DFT results

[r2SCAN] Lu2Co2Al (Immm): maximum local moment m_max = 1.04 μB, μ0M = 0.00 T, Fermi-level spin polarization magnitude = 0.00 %, energetic preference for ferromagnetism over the lowest-lying alternative ordering = -14 meV per magnetic atom
[r2SCAN+rVV10] tetragonal K₄ZrS₄ (P4₂/nmc, #137): density = 2.26 g/cc, formation energy with respect to competing phases = 8 meV atom⁻¹, cohesive energy = 4.04 eV per atom
[r2SCAN+rVV10] Y2CuSb4 (P4/nmm): E_form = -0.8 eV per atom
[HSE06+D3] rhombohedral ZnBeS₂ (R3m, #160): E_form = -1.0 eV per atom
[r2SCAN] orthorhombic BaMg₅Ga₂ (Immm, #71), (103)-oriented surface: specific surface energy = 0.8 J m⁻²
[r2SCAN] monoclinic SrMg₆Ga₂ (C2/m, #12): B0 = 37 GPa
[the study of doping limits (r2SCAN, against HSE06's band edges)] monoclinic Ba₂CuO₂I (P2₁/m, #11): n-type Fermi-level limit below EC = 0.97 eV
[PBEsol] tetragonal HfNbGe (I4/mmm, #139): net spin moment = 0.0 μB/atom